First-principles data

compound; space group; system; functional; result
cubic Laves phase TiCo₂; -; Pb replacing Ti, 1 in 8; DFT-LDA; density of electronic states g(E) within roughly 0.4 eV on either side of the Fermi level 1.432 states/eV per atom
Ag₆Cu; R3̄m; (112̄0) slab, 7.1 Å film; PET-MAD-S 1.6 (machine-learned potential); surface energy σ 1.14 J m⁻²
Zr₂PtPdGa₂; P6̄m2; -; r2SCAN+SOC; density of electronic states g(E) within roughly 0.4 eV on either side of the Fermi level 0.599 states/eV per atom
HfPtAl; P6̄2m; -; DFT (PBEsol); density of electronic states g(E) within roughly 0.2 eV on either side of the Fermi level 0.341 states/eV per atom